DFT results

We ran transition-state theory on rev-vdW-DF2//r2SCAN+rVV10 on the reaction O-H* + Hf(NMe2)4 → O-Hf(NMe2)3* + HNMe2 (Hf(NMe2)4 = tetrakis(dimethylamido)hafnium) at a full inhibitor layer of butanethiol (bound by BuSH + OH* → C4H9S* + H2O; 5.8 per nm²), less one molecule per cell, on hydroxylated (0001) surface of hexagonal La₂O₃ with 10.0 OH groups per nm² (1.20 nm² supercell, gas pressure 10 Pa) (remark: not checked against measurements; from a constrained structure, not a true saddle; the slab has a lower form; the surface has many forms, and lower ones may exist; with estimated vibrations) and found that its log k (base 10, k in s⁻¹) for the surface reaction from the adsorbed state at 250 °C is -44.1.